Simulation summary

- Cs2Pb2O3 (space group I2_13): r2SCAN+rVV10 bulk modulus 24 GPa
- NaCr3O8 (space group C2/m): r2SCAN+U bulk modulus 45 GPa
- MnFeRu4SnSb (space group P4/mmm): DFT-r2SCAN bulk modulus 217 GPa
- SrMnN2 (space group I-42d): DFT-r2SCAN bulk modulus 114 GPa